First-principles data

solid C8H20GeN2O2 (SMILES CN(C)CC[O][Ge][O]CCN(C)C), crystallizing as discrete molecules in P212121, with Z = 8 for the primitive cell / rev-vdW-DF2 / mean Ge-O bond length: 1.911 Å / shortest intermolecular Ge-H contact: 2.94 Å / shortest intermolecular H-H contact: 2.16 Å / shortest intermolecular O-H contact: 2.49 Å
solid C8H12GeO8 (SMILES CC(=O)[O][Ge]([O]C(C)=O)([O]C(C)=O)[O]C(C)=O), molecular crystal, P-421c symmetry, primitive-cell Z = 2, hypothetical structure with the Si analogue as template / rev-vdW-DF2 / mean Ge-O bond length: 1.806 Å / shortest intermolecular O-H contact: 2.28 Å / shortest intermolecular O-C contact: 3.29 Å / shortest intermolecular C-H contact: 3.00 Å